With r2SCAN+rVV10//rev-vdW-DF2, we obtain for Al(CH3)2ClI(ads) → Al(CH3)ClI(ads) + CH3(ads) on mixed-terminated (Al/Sc) Al3Sc(111) (remark: this method puts whole depositions too far uphill) a reaction energy for separately adsorbed reactants and products of -0.46 eV. With rev-vdW-DF2, we obtain for acetylacetonate release MoO2(acac)* → MoO2* + acac* on molybdenum (111) (acac: acetylacetonate) (remark: this method puts whole depositions too far uphill) a reaction energy for separately adsorbed reactants and products of -0.58 eV. With optB88-vdW//rev-vdW-DF2, we obtain for the reaction CH2CCHC* → CHCCHC* + H* on Ru(10-15) (remark: not checked against measurements) a reaction energy for separately adsorbed reactants and products of 0.08 eV. With optB88-vdW//rev-vdW-DF2, we obtain for the reaction HCl* + O* → OH* + Cl* on Mo/Si-terminated tetragonal MoSi2(110) (remark: not checked against measurements) a reaction energy for separately adsorbed reactants and products of -0.82 eV. With r2SCAN+rVV10, we obtain for the reaction O-H* + MoCl5 → O-MoCl4* + HCl at a full inhibitor layer of CF3COOH (bound by CF3COOH + OH* → C2O2F3* + H2O; 3.4 per nm²) on amorphous SiO2 with 4.1 OH per nm² (1.45 nm² cell) (remark: not checked against measurements; one patch of a glass that a learned potential made; the slab has a lower form) an overall reaction energy, separated reactants to separated products of 0.61 eV. With r2SCAN+rVV10//rev-vdW-DF2, we obtain for the elementary step TiNF3* → TiNF2* + F* at the N/Ti-terminated (100) surface of TiN (remark: this method puts whole depositions too far uphill) a reaction energy for separately adsorbed reactants and products of 0.73 eV. With optB88-vdW//rev-vdW-DF2, we obtain for the reaction BH2OCH(CH2N(CH3)2)(CH3)* → BHOCH(CH2N(CH3)2)(CH3)* + H* on Cu(111) (remark: not checked against measurements) a reaction energy for separately adsorbed reactants and products of 0.06 eV. Calculations on the reaction Mo(OH)N* → MoN* + OH* on Mo/N-terminated β-Mo2N(001) with rev-vdW-DF2 (remark: this method puts whole depositions too far uphill) yield a reaction energy for separately adsorbed reactants and products of 0.93 eV. Calculations on the reaction Ir(MeCp)(cod)* + H* → Ir(cod)* + MeCpH* on Ir(211) (MeCpH: 1-methylcyclopentadiene, cod: 1,5-cyclooctadiene) with optB88-vdW//rev-vdW-DF2 (remark: this method puts whole depositions too far uphill) yield a reaction energy for separately adsorbed reactants and products of -1.37 eV. With r2SCAN+rVV10, we obtain for the reaction SiHCl(g) → SiHCl* (addition to dangling bonds; one Si atom bonds to the bare site) at a bare C atom on 4H-polytype SiC(000-1) otherwise covered by H (C-H at a neighbouring site, 0.98 nm² periodic surface cell) (remark: not checked against measurements) a ΔE_rxn from the separated reactants to the product of -3.15 eV. Calculations on the bond scission of adsorbed CH3C(C)CH3 that gives CH3C(C)CH2* and H* on rhodium (111) with rev-vdW-DF2 (remark: not checked against measurements) yield a reaction energy for separately adsorbed reactants and products of 0.03 eV. With r2SCAN+rVV10, we obtain for the reaction [C11H19O2]* + MoCl5 → Cl* + [C11H19O2]MoCl4 at a full inhibitor layer of 2,2,6,6-tetramethyl-3,5-heptanedione (enol) (bound by Hthd + NH2* → C11H19O2* + NH3; 1.7 per nm²), less one molecule per cell, on amorphous Si3N4 with 4.3 NH2 and 4.3 NH per nm² (1.16 nm² cell) (remark: not checked against measurements; its edge-sharing tetrahedra may be unusually reactive; one patch of a glass that a learned potential made; the reference layer relaxed to a lower form; the slab has a lower form) an overall reaction energy, separated reactants to separated products of -0.78 eV. Calculations on SiClF3(ads) → SiClF2(ads) + F(ads) on Si-terminated RhSi(011) (MnP type, axes b < a < c) with RPBE//rev-vdW-DF2 (remark: not checked against measurements) yield a reaction energy for separately adsorbed reactants and products of -0.80 eV. Calculations on the reaction SiIOCH(CH2N(CH3)2)(CH3)* → SiOCH(CH2N(CH3)2)(CH3)* + I* on Ni-terminated δ-Ni2Si(100) (axes b < a < c) with RPBE//rev-vdW-DF2 (remark: not checked against measurements) yield a reaction energy for separately adsorbed reactants and products of -0.55 eV. With HSE06-D3(BJ)//r2SCAN+rVV10, we obtain for the reaction BH2* + H* → BH* + H2(g) (elimination from an adsorbed fragment; the group's H leaves with the other site's H) at the two atoms of one dimer (Si-BH2 and Si-H) on otherwise H-saturated Si(001)(2×1) (A = 2.36 nm² per surface cell) (remark: not checked against measurements; the path's product lies well above the lowest) a net reaction energy to the desorbed, separated products of 2.28 eV, a pre-desorption reaction energy (to adsorbed products) of 2.22 eV and an energy of desorption of the gaseous product of 0.06 eV. With r2SCAN+rVV10, we obtain for the reaction O-H* + MoOCl4 → O-MoOCl3* + HCl at a full inhibitor layer of bis(dimethylamino)dimethylsilane (bound by SiMe2(NMe2)2 + H* → SiC4H12N* + C2H7N; 1.8 per nm²) on amorphous Al2O3 with 7.2 OH per nm² (1.11 nm² cell) (remark: not checked against measurements; one patch of a glass that a learned potential made; the slab has a lower form) an overall reaction energy, separated reactants to separated products of -0.34 eV. Calculations on the reaction [C2H5S]* + HfCp(NMe2)3 → NMe2* + [C2H5S]Hf(C5H5)(NMe2)2 (HfCp(NMe2)3 = (cyclopentadienyl)tris(dimethylamido)hafnium) at a full inhibitor layer of ethanethiol (bound by EtSH + OH* → C2H5S* + H2O; 3.3 per nm²), less one molecule per cell, on amorphous HfO2 with 6.7 OH per nm² (1.19 nm² cell) with ωB97M-V//r2SCAN+rVV10 (remark: not checked against measurements; one patch of a glass that a learned potential made) yield a reaction energy to the adsorbed products, relative to the separated reactants of -1.09 eV. With rev-vdW-DF2//r2SCAN+rVV10, we obtain for the etch step *Co + *Cl → CoCl(g) (the Co is an adatom, and takes Cl from the terrace) on Co(0001) with a terrace Cl density of 1.2 per nm² (surface area of 0.84 nm² per cell) (remark: not checked against measurements) an energy change of the surface reaction up to the adsorbed products, without desorption of 0.25 eV. Calculations on the elementary step cyclo[C(CHCH3)CHCHCHCH]* → cyclo[C(CHCH2)CHCHCHCH]* + H* on the Al/Co-terminated CoAl(110) surface with r2SCAN+rVV10//rev-vdW-DF2 (remark: not checked against measurements; the slab's lower magnetic state isn't used) yield a reaction energy for separately adsorbed reactants and products of -0.69 eV. With RPBE//rev-vdW-DF2, we obtain for SiF3CH3(a) → SiF2CH3(a) + F(a) on the Si-terminated (111) face of NiSi2 (remark: not checked against measurements) a reaction energy for separately adsorbed reactants and products of -0.25 eV. Calculations on the reaction Mo(cht)(CO)3 → Mo(cht)(CO)2* + CO* (Mo(cht)(CO)3 = tricarbonyl(cycloheptatriene)molybdenum) on clean (110) facet of W (A = 1.13 nm² per cell) with r2SCAN+rVV10 (remark: not checked against measurements) yield a reaction energy from the separated reactants to the adsorbed products, with the surface annealed of -6.89 eV. With optB88-vdW//rev-vdW-DF2, we obtain for the elementary step CH3NH* → CH3N* + H* at the Al/Ni-terminated (110) surface of NiAl (remark: not checked against measurements) a reaction energy for separately adsorbed reactants and products of -0.26 eV. Calculations on the reaction OH* + BuPO3H2 → O2P(OH)Bu* + H2O (BuPO3H2 = butylphosphonic acid) on amorphous MoO3 with 4.1 OH per nm² (a model of molybdenum's native oxide) (1.46 nm² cell) with r2SCAN+rVV10 (remark: not checked against measurements; one patch of a glass that a learned potential made; the path is probably at a poor site) yield a reaction energy to the adsorbed products, relative to the separated reactants of -1.46 eV, an overall reaction energy, separated reactants to separated products of -0.24 eV and an energy required to desorb the gaseous product of 1.22 eV.